Simulation summary

At the DFT (PBEsol) level, YSc4GaN6 [P4mm] (+1% uniaxial strain along [001]) shows a ⟨ε⊥⟩ of -0.247 %.
At the DFT (PBE) level, trigonal TiSi7C8 [P3m1, #156] (-3% biaxial strain in the (0001) plane) shows a calculated Eg (direct) of 1.401 eV.